| crystal | space group | case | functional | remark | result |
|---|---|---|---|---|---|
| MoRuNiAl | No. 99 | - | DFT-PBEsol | without LO-TO splitting | top zone-centre optical mode 326 1/cm |
| TiWIrCu | P4mm | - | r²SCAN+SOC | - | density of states within about 0.2 eV of the Fermi energy 0.667 states/eV per atom; Fermi velocity averaged over the Fermi surface 2.643 10⁵ m/s |
| cubic BAs | - | - | revPBE | - | electron effective mass 0.29 m0 |
| W₂RhAl₅ | No. 123 | - | DFT (LDA) | - | density of states within about 0.2 eV of the Fermi energy 0.642 states/eV per atom |
| NiPtAl | I4mm | - | PET-OMat-S (machine-learned potential) | - | lowest optical-branch frequency at the BZ center (negative for an imaginary mode) 126.1 1/cm |
| Cu3Sb | Fm-3m | - | DFT-PBEsol | doubtful: the cell is unstable against strain in DFT | elastic stiffness coefficient c11 88.65 GPa; elastic stiffness coefficient c12 138.7 GPa; elastic stiffness coefficient c44 9.42 GPa |
| ZrTi₃Ni₄Sn₄ | No. 215 | - | DFT-PBE | - | E_form -0.57 eV per atom |
| HfC | No. 225 | at the lattice parameters of TiC | DFT-PBEsol | - | mean nearest-neighbor separation 2.147 Å; mean distance d_avg of the 6 nearest atoms from the Hf site 2.147 Å |